DFT results

[LDA on r2SCAN+rVV10 geometries] free-standing (001) slab of monoclinic (P21/c) Hf0.5Zr0.5O2 with 6 cation layers, alternate Hf and Zr planes, 2×1 cell, no passivation, 2 Nd for Hf and 1 V_O per 53 Å² of cell area, dopants in the innermost layers (remark: not checked against measurements; its sign can depend on which middle layer the dopants took): change on doping in the vacuum-level step (face with the higher vacuum level before doping minus face with the lower vacuum level before doping) = -0.25 eV
[PBEsol on r2SCAN+rVV10 geometries] a free-standing (-111) film of 6 cation layers cut from monoclinic (P21/c) ZrO2, with 2 H2O taken up on each face, doped with 2 La for Zr and 1 O vacancy per 44 Å² cell, dopants in the outermost cation layer (remark: not checked against measurements; includes a lasting rearrangement of the host; sensitive to the arrangement of H): change on doping in the vacuum-level step (face near the dopants minus far face) = -0.31 eV
[r2SCAN on r2SCAN+rVV10 geometries] a free-standing (111) film of 6 cation layers cut from polar orthorhombic (Pca21) ZrO2, polar axis c, with 1 × (OH⁻ added on the positive face and H⁺ added on the negative face), doped with 2 Y for Zr and 1 O vacancy per 46 Å² cell, dopants in the outermost cation layer at the polarization's positive face (remark: not checked against measurements; includes a lasting rearrangement of the host; sensitive to the arrangement of H): change on doping in the vacuum-level step (polarization's positive face minus polarization's negative face) = -0.81 eV
[r2SCAN on r2SCAN+rVV10 geometries] polar o-phase (Pca21) ZrO2 (111) film with 6 layers of metal ions and vacuum on both sides, polar axis c, with 1 × (OH⁻ added on the positive face and H⁺ added on the negative face), doped with 1 Ti for Zr per 46 Å² cell, dopants in the outermost cation layer at the polarization's negative face (remark: not checked against measurements; sensitive to the arrangement of H): change on doping in the vacuum-level step (polarization's positive face minus polarization's negative face) = -0.12 eV
[r2SCAN+rVV10] a free-standing (100) film of 6 cation layers cut from polar orthorhombic (Pca21) Hf0.5Zr0.5O2, polar axis c, Hf and Zr in alternate planes, 1×2 cell, bare, doped with 1 Ce for Hf per 51 Å² cell, dopants in the middle layers (remark: not checked against measurements; its sign can depend on which middle layer the dopants took): change on doping in the vacuum-level step (face with the higher vacuum level before doping minus face with the lower vacuum level before doping) = 0.05 eV
[PBEsol on r2SCAN+rVV10 geometries] a free-standing (001) film of 6 cation layers cut from monoclinic (P21/c) Hf0.5Zr0.5O2, Hf and Zr in alternate planes, 2×1 cell, bare, doped with 2 Dy for Hf and 1 O vacancy per 53 Å² cell, dopants in the middle layers (remark: not checked against measurements; its sign can depend on which middle layer the dopants took): change on doping in the vacuum-level step (face with the higher vacuum level before doping minus face with the lower vacuum level before doping) = -0.56 eV